DFT results

oxygen interstitial (O_i) in a-InGaZnO4 quenched at a rate of 270 K/ps, at a site where it rests at charge 0 as a peroxide ion, with O bonded to Zn at 2.00 Å, In at 2.09 Å, and O bonded to In at 2.12 Å, Zn at 2.27 Å, Zn at 2.32 Å, Fermi level at the conduction band minimum, against ½O2 | HISS (remark: a learned potential made the glass; not checked against measurements, and a related check on crystals missed; a single hole may be bound too weakly; one site in one model; includes a lasting rearrangement of the glass) | defect formation energy E^f[X^q] for q = -1: -0.82 eV